Q: What does GGA-PBEsol give for HfWO$_5$ (Cm)?
A: The V/N is 14.1 Å3/atom.

Q: What does MACE-MPA-0 (machine-learned potential) give for tetragonal U-Pd-Ga compound UPd₂Ga₂ (No. 139)?
A: The formation energy from the elements is -0.41 eV/atom.

Task: estimate the PBEsol+SOC result for Cr2Rh3 (I4/mmm).
Answer: magnetic moment 0.82 μB/atom

Q: What does HSE give for MgPtF$_6$ (P-31c) (remark: doubtful)?
A: The direction-averaged hole mass m$_h$ (harmonic mean) is 4.433 m_e.

Task: estimate the vdW-DF3-opt1 result for VRe (Imma).
Answer: V/N 13.7 Å3/atom

Q: What does GGA-PBEsol give for KCuH$_3$ (I4/mmm)?
A: The second-order elastic constant C$_{11}$ is 54.28 GPa, the second-order elastic constant C$_{12}$ is -5.94 GPa, the second-order elastic constant C$_{13}$ is 17.73 GPa, the second-order elastic constant C$_{33}$ is 37.63 GPa and the second-order elastic constant C$_{44}$ is 28.78 GPa.

Task: estimate the rVV10 result for C$_9$H$_{14}$I$_6$N$_2$O$_4$ (P2$_1$).
Answer: V/N 14.5 Å3/atom

Q: What does SG4 give for Hf$_4$AlC$_2$Se (P-6m2) (-0.75% biaxial strain in the (0001) plane)?
A: The theoretical band gap E$_g$ is 0.00 eV.